DFT results

Crystal & Space group & System & Theory & Remark & Result \\
\hline
4H-SiC & - & Tc$_{Si}$, on the hexagonal site of Si, net spin 1 μB at charge 0 and 0 μB at charge -1 & HISS + one-dimensional multiphonon theory with HSE06 coupling & other routes probably dominate; such values missed their lab check badly, and real capture can be far faster & direct multiphonon capture cross-section at 300 K (electron capture at charge 0) 5.1e-19 cm² \\
monoclinic HfO$_{2}$ & P2$_{1}$/c, monoclinic & Mg$_{Hf}$, net spin 2 μB at charge +2 and 1 μB at charge +1 & HISS + one-dimensional multiphonon theory with HSE06 coupling & the same atoms are lower as another defect; the host also self-traps holes; such values missed their lab check badly, and real capture can be far faster & direct multiphonon capture cross-section at 300 K (hole capture at charge +1) 7.4e-18 cm² \\
wurtzite GaN & P63mc & Ag on Ga's site, net spin 2 μB at charge 0 and 1 μB at charge -1 & HSE06 + one-dimensional multiphonon theory & from an extrapolated curve; other routes probably dominate; such values missed their lab check badly, and real capture can be far faster & direct multiphonon capture cross-section at 300 K (hole capture at charge -1) 3.3e-17 cm²; direct multiphonon capture cross-section at 150 K (hole capture at charge -1) 2.5e-17 cm²; direct multiphonon capture cross-section at 450 K (hole capture at charge -1) 6.6e-17 cm²; direct multiphonon capture coefficient at 300 K (hole capture at charge -1) 3.3e-10 cm³/s; activation energy of the capture cross-section near 300 K (hole capture at charge -1) 0.03 eV \\
Si & - & Zn$_{Si}$–C$_{Si}$, net spin 1 μB at charge -1 and 0 μB at charge -2 & HSE06 + one-dimensional multiphonon theory & the carrier changes its orbital on the way; such values missed their lab check badly, and real capture can be far faster & direct multiphonon capture cross-section at 300 K (electron capture at charge -1) 7e-19 cm²; direct multiphonon capture cross-section at 150 K (electron capture at charge -1) 4.8e-20 cm²; direct multiphonon capture cross-section at 450 K (electron capture at charge -1) 2.6e-18 cm²; direct multiphonon capture coefficient at 300 K (electron capture at charge -1) 1.5e-11 cm³/s; activation energy of the capture cross-section near 300 K (electron capture at charge -1) 0.09 eV \\
InGaZnO4 & P2/m & W on In's site next to interstitial H, with its cations ordered, on the In site with 6 O neighbours at a mean 2.19 Å, net spin 1 μB at charge +3 and 2 μB at charge +2 & HISS + one-dimensional multiphonon theory with HSE06 coupling & the pair isn't bound at some charges; from an extrapolated curve; other routes probably dominate; such values missed their lab check badly, and real capture can be far faster & direct multiphonon capture cross-section at 300 K (electron capture at charge +3) 6e-16 cm² \\
β-Si$_{3}$N$_{4}$ & P6$_{3}$/m, hexagonal & Ti$_{i}$, net spin 3 μB at charge +1 and 2 μB at charge 0 & HSE06 + one-dimensional multiphonon theory & one charge is never the lowest (negative U); the carrier changes its orbital on the way; from an extrapolated curve; other routes probably dominate; such values missed their lab check badly, and real capture can be far faster & direct multiphonon capture cross-section at 300 K (electron capture at charge +1) 5.9e-18 cm²; direct multiphonon capture cross-section at 150 K (electron capture at charge +1) 1.1e-17 cm²; direct multiphonon capture cross-section at 450 K (electron capture at charge +1) 4e-18 cm²; direct multiphonon capture coefficient at 300 K (electron capture at charge +1) 8.1e-11 cm³/s; activation energy of the capture cross-section near 300 K (electron capture at charge +1) -0.02 eV \\
quartz (SiO$_{2}$) & P3$_{2}$21, trigonal & H$_{i}$–Ga$_{Si}$, net spin 0 μB at charge 0 and 1 μB at charge -1 & DD-r2SCAN + one-dimensional multiphonon theory with HSE06 coupling & it has rearranged away from the named sites; one charge is never the lowest (negative U); one vibration describes it poorly; from an extrapolated curve; such values missed their lab check badly, and real capture can be far faster & direct multiphonon capture cross-section at 300 K (electron capture at charge 0) 1.2e-22 cm² \\
monoclinic Ga$_{2}$O$_{3}$ & - & Pt$_{Ga}$, on the Ga site with 6 O neighbours at a mean 2.00 Å, net spin 0 μB at charge +1 and 1 μB at charge 0 & r2SCAN + one-dimensional multiphonon theory with HSE06 coupling & the host also self-traps holes; such values missed their lab check badly, and real capture can be far faster & direct multiphonon capture cross-section at 300 K (hole capture at charge 0) 2.1e-19 cm² \\
baddeleyite (ZrO$_{2}$) & - & Mo$_{Zr}$, net spin 2 μB at charge 0 and 3 μB at charge -1 & HSE06 + one-dimensional multiphonon theory & such values missed their lab check badly, and real capture can be far faster & direct multiphonon capture cross-section at 300 K (electron capture at charge 0) 1.1e-15 cm²; direct multiphonon capture cross-section at 150 K (electron capture at charge 0) 1.7e-15 cm²; direct multiphonon capture cross-section at 450 K (electron capture at charge 0) 7.6e-16 cm²; direct multiphonon capture coefficient at 300 K (electron capture at charge 0) 7.1e-09 cm³/s; activation energy of the capture cross-section near 300 K (electron capture at charge 0) -0.02 eV \\